{"formula": "diffusion of the Sc vacancy along the coincidence interface of Al3Sc(111) with N-terminated wurtzite AlN(000-1)", "case": "matched at 4:13 surface cells, rotated by 13.9°, AlN strained by 3.2% and 3.2%", "xc": "DFT (PBEsol)", "remark": "the same calculation in r2SCAN missed its lab check; an idealized interface", "segregation energy from the same defect in bulk Al3Sc (negative if bound) [eV]": -0.87}
{"formula": "diffusion of the pair of substitutional Cl and a vacancy on Al sites along the Σ5 (210)[001] symmetric tilt grain boundary in L12 Al3Sc", "xc": "DFT (PBEsol)", "remark": "not checked against measurements", "segregation energy from the same defect in bulk Al3Sc (negative if bound) [eV]": -2.30}